orthorhombic RhCu3 (space group Cmmm), (001) biaxial strain, ε = +0.75%; DFT (PBEsol); longest distance from Rh to its first shell of neighbours 2.623 Å; strain normal to the (001) plane -0.691 %
orthorhombic FeRhPtAl (space group Pmmm), under 4.5 GPa; DFT (PBEsol); longest distance from Rh to its first shell of neighbours 2.807 Å; change in volume -1.982 %